First-principles data

At the HSE level, a (0001) film of La2Pt6Zn (about 12 Å thick (on the ordered crystal's own axes), with Pd for the outermost Pt) shows an electronic DOS in a window of about ±0.2 eV centered on the Fermi energy of 0.142 states/eV per atom.

According to r²SCAN, HfSr₆O₈ (No. 225) has a bulk modulus B_0 of 94 GPa.

According to GGA-PBEsol, the Pb_Al defect in Al₂CoFe₄ (No. 166) (1 in every 8 substituted) has a cell parameter a of 4.009 angstrom, a cell parameter along the c axis of 17.53 angstrom, a mean dopant–neighbour distance over the 14 closest atoms of 2.716 angstrom and a ΔV_atom/V_atom of 3.767 %.

At the HSE06+D3 level, a two-dimensional structure of Sc₂O₂ClBr (No. 25) (2 monolayers) (remark: doubtful) shows a conduction band minimum below the vacuum level of 3.43 eV.